Calculated properties

With HSE06 on r2SCAN+rVV10 geometries, we obtain for HfO2, o-phase, Pbca, antipolar (pinned to the (011) surface mesh of the polar phase at +3% biaxial strain, own lowest-energy film orientation) (remark: not checked against measurements) a highest filled level relative to the polar Pca21 film's (aligned at the anions) of -0.04 eV and a lowest empty level relative to the polar Pca21 film's (aligned at the anions) of -0.29 eV.